First-principles data

Task: estimate the HSE06 hybrid DFT result for a CaLaPt4In2(11-20) slab (P-6m2) (11.5 Å film).
Answer: theoretical E_g 0.00 eV

Task: estimate the DFT-LDA result for an ordered LiBr0.5I0.5(110) slab (I-42d) (10.7 Å film).
Answer: ionisation energy 6.82 eV

Q: What does HISS give for Heusler TiPd2Al?
A: The theoretical E_g is 0.00 eV.

Q: What does HSEsol give for a LiScPdGe(110) slab (F-43m) (4.4 Å film)?
A: The work function φ is 3.18 eV.